DFT results

low-density a-InGaZnO4 model with ρ = 4.75 g·cm⁻³, O atom (neighbours Zn at 2.06 Å (which has 4 O), In at 2.07 Å (4 O), In at 2.09 Å (5 O)), defect-free, quenched sample 4, 1 eV broadening, energy scale calibrated to ZnO's measured peak | r2SCAN with a full core hole (remark: not checked against measurements; a learned potential made the glass) | O K-edge absorption intensity at the top of peak 1 of 4 (as a cross section): 0.87 Mb | O K-edge XAS peak cross-section (peak 2 of 4): 0.50 Mb | oxygen K-edge X-ray absorption cross section at peak 3 of 4: 0.64 Mb | cross section at the 4th of 4 maxima in the O K-edge XANES: 0.50 Mb
a-Ta2O5 with an OH site density of 4.7 sites/nm², reaction O-H* + Hf(MeCp)2Me2 → O-Hf(MeCp)Me2* + MeCpH (Hf(MeCp)2Me2 = dimethylbis(methylcyclopentadienyl)hafnium), 1.27 nm² cell | ωB97M-V//r2SCAN+rVV10 (remark: not checked against measurements; one patch of a glass that a learned potential made; the slab has a lower form) | reaction energy from the separated reactants to the adsorbed products: -1.47 eV | net reaction energy with reactants and products at infinite separation: -0.71 eV | byproduct desorption energy, E_des: 0.76 eV
(Na, Ga)-codoped w-ZnO with Na on 16.7% and Ga on 16.7% of cation sites, stress-free, one quasi-random Zn32Na8Ga8O48 cell, single domain | r2SCAN+rVV10 (remark: not checked against measurements) | elastic modulus C11: 173 GPa | elastic modulus C12: 105 GPa | elastic modulus C13: 93 GPa | elastic modulus C33: 166 GPa | elastic modulus C44: 34 GPa
exchange reaction TiF4(g) + SiCl4(g) → TiClF3(g) + SiCl3F(g) | ωB97X-D3(BJ) | entropy of the singlet transition state relative to the separated reactants at 298 K and 1 bar: -154.0 J/(mol K) | ZPE(TS) − ΣZPE(isolated reactants) for the singlet path: 2.9 kJ mol⁻¹
a single Au adatom on Pt(111) | r2SCAN+rVV10 (remark: the program warned about an electronic state) | distance to the closest Pt atom at the energetically most favorable site: 2.65 Å | adatom height at the lowest-energy site, relative to the outermost atom of the clean surface: 2.03 Å | Bader charge at the preferred adsorption site: 0.02 e | adatom local spin magnetic moment, magnitude, by Hirshfeld analysis at the energetically most favourable site: 0.00 μB | hcp−fcc hollow-site energy difference: 0.139 eV
amorphous In-Ga oxide (In:Ga = 1:1), In atom (bonded to 5 O; 3.49 Å from the defect) at an O vacancy (charge 0; the missing O was bonded to 1 In and 2 Ga; nearest metals Ga at 1.5 Å, Ga at 1.6 Å, In at 2.3 Å, In at 3.5 Å and Ga at 3.6 Å) | HSE06 on r2SCAN geometries (remark: such values missed their lab check, which had only other elements; a learned potential made the glass; includes a lasting rearrangement of the glass) | ¹¹⁵In nuclear quadrupole coupling constant (C_Q): -360 MHz
aqueous conversion of [Sn(NH3)(OH)(H2O)3]⁺ (roughly square pyramidal, singlet) to [Sn(NH3)(OH)(H2O)]⁺ (trigonal pyramidal, singlet), balanced by liquid water | r2SCAN-D4/SMD//B3LYP-D4 with no outer waters (remark: not checked against measurements) | standard-state Gibbs free energy change (25 °C): -8.1 kJ mol⁻¹
RuAl [Pm-3m], step along [011] on the Al-ended (100) surface, unreconstructed, one layer high, from the vicinal (6 -1 1) surface with terraces 12.6 Å wide, lowest-energy edge termination in PBEsol at midway chemical potentials, whose least coordinated atom is Al with 6 neighbours, stoichiometric | DFT (PBEsol) | reduction in step energy per period due to relaxation: -137 meV | excess broken bonds over the flat terrace per repeat unit of the step edge (bond length ≤ 3.09 Å): 6 | step-edge repeat length: 4.21 Å | step height h: 2.98 Å
an isolated pair of neutral Au and Bi atoms, lowest electronic state found, relative to the separate atoms | scalar-relativistic LDA (remark: not checked against measurements; lacks spin-orbit coupling, which matters here) | interaction potential at an internuclear distance of 1.2 Å: 168.1 eV | interaction potential at an internuclear distance of 1.3 Å: 109.0 eV | interaction potential at an internuclear distance of 1.4 Å: 69.59 eV | interaction potential at an internuclear distance of 1.5 Å: 43.70 eV | interaction potential at an internuclear distance of 1.6 Å: 26.82 eV | interaction potential at an internuclear distance of 1.8 Å: 8.613 eV
amorphous Ga-Zn mixed oxide with a molar Ga-to-Zn ratio of 5:1, Ga atom (bonded to 5 O at 1.90 to 1.99 Å) (the higher in coupling of 2 such), defect-free, quenched sample 2 | LAK on r2SCAN geometries (remark: such values missed their lab check; a learned potential made the glass) | nuclear quadrupole coupling constant C_Q of ⁷¹Ga: 13.4 MHz
4H-SiC [P63mc], vacancy of Si, in its lowest form at each charge | HSE06 hybrid DFT (remark: not checked against measurements) | lowest eigenvalue of the elastic dipole tensor in charge state -1, with the Fermi level at the VBM (positive for lattice expansion): 2.3 eV | middle principal elastic dipole moment at charge -1, Fermi level at VBM (sign convention: positive expands the crystal): 2.3 eV | highest principal component of the elastic dipole tensor, P_max (charge state -1, Fermi level at the valence band maximum, positive for expansion of the host): 6.0 eV
gaseous PI2 | PBE0-D3(BJ) | P-I internuclear separation (center-ligand): 2.412 Å | IAO atomic charge at the P centre: 0.05 e | q_Bader(P), central atom: 0.28 e